Simulation summary

| Crystal | Symmetry | Functional | Result |
|---|---|---|---|
| AuInMgPd | F4̄3m, #216 | DFT-r2SCAN | minimum magnesium–gold bond distance d_min 2.83 Å; minimum magnesium–palladium bond distance d_min 2.83 Å; minimum palladium–indium bond distance d_min 2.83 Å |
| Al₃C₃Mo₂Ti₄ | C2/c, #15 | DFT-r2SCAN | Ti 3d orbital occupancy per atom 2.8; DOS-weighted average of E − E_F over occupied Ti 3d states -2.51 eV; Mo 4d orbital occupancy per atom 5.2; DOS-weighted average of E − E_F over occupied Mo 4d states -3.25 eV; Al 3p orbital occupancy per atom 2.3; DOS-weighted average of E − E_F over occupied Al 3p states -3.01 eV |
| Ni3Bi2S2 | R-3m | DFT-r2SCAN | S quadrupolar coupling magnitude 0.342 MHz; highest S NQR frequency 0.171 MHz |
| Ag₅Pd₂Sr₄ | P2/m, #10 | DFT-r2SCAN | E_form -0.34 eV/atom |
| AuNbTi₂ | P4/mmm, #123 | DFT-r2SCAN | interband imaginary permittivity ε″ at 0.5 eV 98; interband imaginary permittivity ε″ at 0.75 eV 57; interband imaginary permittivity ε″ at 1 eV 50; interband imaginary permittivity ε″ at 1.25 eV 40; interband imaginary permittivity ε″ at 1.5 eV 40; interband imaginary permittivity ε″ at 2 eV 23 |
| AgAu₅Sr₆ | Cmmm, #65 | DFT-r2SCAN | plasma frequency 5.32 eV; root-mean-square Fermi velocity 6.59 ×10⁵ m/s; ρλ 12.2 ×10⁻¹⁶ Ω m²; minimum plasma energy ħω_p 5.23 eV; max. plasma freq. 5.45 eV; ρλ product along the best axis 11.8 ×10⁻¹⁶ Ω m² |
| Au₂CIrLa₈ | P1̄, #2 | DFT-r2SCAN | density of states at the Fermi level 0.89 per eV per atom |
| Cl₈Ge₂PuRb | P1̄, #2 | r²SCAN+rVV10 | E_form -1.65 eV/atom |
| C₄Dy₂Fe | Ibam, #72 | DFT-r2SCAN | total magnetic moment μ_tot excluding 4f electrons 0.00 μB per formula unit |
| clinopyroxene cobalt metagermanate | - | r²SCAN+U | germanium electric field gradient (V_zz) -10.0 ×10²¹ V/m²; EFG asymmetry parameter η at the Ge site 0.41; Ge quadrupolar coupling magnitude 47.4 MHz; highest Ge NQR frequency 7.79 MHz |
| Cs₂H₄Ni | I4/mmm, #139 | r²SCAN shifted to the HSE06 gap | photon energy at which the direct absorption coefficient reaches 1 μm⁻¹ 2.89 eV; calculated absorption edge offset above E_g 0.15 eV; photon energy at which the direct absorption coefficient reaches 10 μm⁻¹ 3.55 eV; α at 589 nm (direct transitions only) 0.00 per μm; limiting efficiency of a 0.5-micrometre-thick solar cell based on the direct absorption spectrum 5.5 % |
| GaMgPtRu | Pmmm, #47 | DFT-r2SCAN | Ga 4p orbital occupancy per atom 2.4; DOS-weighted average of E − E_F over occupied Ga 4p states -3.67 eV |